Simulation summary

We ran DFT (r2SCAN) on interstitial Rh in a-SiCN:H with 21 at.% H (charge state +2, ground-state site in each structural model, averaged over models) (remark: the glass is a bond-switching model; the guest binds to a flaw of the glass in some cells; charge or spin leaves the guest in some cells) and found that its Bader charge of Rh is -0.12 e and its net spin moment is 1 μB. When an Rh atom dissolved interstitially in amorphous GeSe₂ (charge state +3, ground-state site in each structural model, averaged over models) is calculated with DFT (r2SCAN) (remark: a learned potential made the glass; the guest binds to a flaw of the glass in some cells), the Bader charge of Rh is 0.10 e and the net spin moment is 0.0 μB. When an extra Rh in BPSG doped at 3 B and 2 P per 14 Si (charge state +2, ground-state site in each structural model, averaged over models) is calculated with DFT (r2SCAN) (remark: the glass is a bond-switching model), the Bader charge of Rh is 1.31 e and the net spin moment is 3 μB. When rhodium diffusing by the vacancy mechanism in zirconium silicide (ZrSi₂) [Cmcm] (substitutional on the Si site, bound to V_Si, lattice parameters c < a < b) is calculated with DFT (r2SCAN), the Bader charge of Rh (at the transition state) is -0.80 e, the magnetic moment of Rh (at the transition state) is 0 μB, the relaxation volume (at the transition state) is -0.9 Å³, the shortest Rh-Si distance (at the transition state) is 2.49 Å and the shortest Rh-Zr distance (at the transition state) is 2.71 Å. When a surface Rh atom (bonded to H and 9 Rh, and to C of the adsorbate; 0.3 Å above the adsorbate-free surface's top heavy atom) beside the adsorbed product of the step C5H5* → C5H4* + H* (earlier: Cp is adsorbed alone) on clean Rh(111) surface (adsorption density 1.01 nm⁻²) is calculated with r²SCAN on r²SCAN+rVV10 geometries (remark: the product may have lower forms), the Bader charge of Rh (ground state) is 0.12 e and the Bader charge of Rh (with the core hole, counting its charge) is -0.01 e.